Simulation summary

Task: estimate the PET-OMat-S (machine-learned potential) result for AlCe2Cu2Ga5 (Amm2).
Answer: bulk modulus B0 75 GPa

Task: estimate the PET-OMAD-S (machine-learned potential) result for In8Sn3 (C2/m).
Answer: bulk modulus B0 43 GPa

Q: What does MACE-MPA-0 (machine-learned potential) give for CrInPt6 (P4/mmm)?
A: The bulk modulus B0 is 211 GPa.

Task: estimate the MACE-MPA-0 (machine-learned potential) result for Ba2HIO (P-1) (P-1 order with 57% unlike pairs).
Answer: bulk modulus B0 20 GPa

Task: estimate the PET-OMat-S (machine-learned potential) result for AlAu3Mn2 (P4mm).
Answer: bulk modulus B0 107 GPa

Task: estimate the GGA-PBEsol result for GaIO6Pb (P312).
Answer: bulk modulus B0 103 GPa

Q: What does PET-OMat-S (machine-learned potential) give for CdMgPdZr (F-43m)?
A: The bulk modulus B0 is 95 GPa.

Q: What does MACE-MPA-0 (machine-learned potential) give for Co2CuTa3 (P4/mmm)?
A: The bulk modulus B0 is 181 GPa.